{"compound": "shorted MIM structure with iridium-terminated IrAl(001) plates and a (001)-oriented P4mm KNbO3 insulator", "system": "17 cation planes thick, ending in KO, CsCl-type IrAl strained to fit the film, abrupt single-domain model, at the interface that the polarization points toward", "method": "r2SCAN+rVV10", "remark": "not checked against measurements; the electrode is strained by up to 6.1%", "areal density of contacts from the film's O to the electrode's Ir [per nm²]": 6.3, "shortest length of contacts from the film's O to the electrode's Ir [Å]": 2.15, "mean length of contacts from the film's O to the electrode's Ir [Å]": 2.15, "areal density of contacts from the film's K to the electrode's Ir [per nm²]": 31.7, "shortest length of contacts from the film's K to the electrode's Ir [Å]": 2.67, "mean length of contacts from the film's K to the electrode's Ir [Å]": 3.51}
{"compound": "ferroelectric Pca2_1 ZrO2(001) film sandwiched between Ir(111) electrodes under short-circuit conditions", "system": "8 cation planes thick, fcc Ir strained to fit the film, abrupt single-domain model, polarization counted from cubic fluorite, at the interface that the polarization points toward", "method": "r2SCAN+rVV10", "remark": "not checked against measurements; the electrode is strained by up to 6.2%", "areal density of contacts from the film's O to the electrode's Ir [per nm²]": 7.5, "shortest length of contacts from the film's O to the electrode's Ir [Å]": 2.14, "mean length of contacts from the film's O to the electrode's Ir [Å]": 2.18, "areal density of contacts from the film's Zr to the electrode's Ir [per nm²]": 30.0, "shortest length of contacts from the film's Zr to the electrode's Ir [Å]": 2.68, "mean length of contacts from the film's Zr to the electrode's Ir [Å]": 3.18}
{"compound": "short-circuited Ir(111)/Hf0.5Zr0.5O2(111)/Ir(111) capacitor with the film in the ferroelectric Pca2_1 phase", "system": "6 cation planes thick, ordered alloy, fcc Ir strained to fit the film, abrupt single-domain model, polarization counted from cubic fluorite, at the interface that the polarization points away from", "method": "r2SCAN+rVV10", "remark": "not checked against measurements", "areal density of contacts from the film's O to the electrode's Ir [per nm²]": 8.8, "shortest length of contacts from the film's O to the electrode's Ir [Å]": 1.98, "mean length of contacts from the film's O to the electrode's Ir [Å]": 2.14, "areal density of contacts from the film's Hf to the electrode's Ir [per nm²]": 15.5, "shortest length of contacts from the film's Hf to the electrode's Ir [Å]": 2.99, "mean length of contacts from the film's Hf to the electrode's Ir [Å]": 3.45}
{"compound": "short-circuited metal-ferroelectric-metal capacitor of P4mm PbTiO3(001) with IrO2-terminated SrIrO3(001) as the metal", "system": "17 cation planes thick, ending in PbO, cubic perovskite SrIrO3 strained to fit the film, abrupt single-domain model, at the interface that the polarization points away from", "method": "r2SCAN+rVV10", "remark": "not checked against measurements", "areal density of contacts from the film's O to the electrode's Ir [per nm²]": 6.6, "shortest length of contacts from the film's O to the electrode's Ir [Å]": 1.95, "mean length of contacts from the film's O to the electrode's Ir [Å]": 1.95}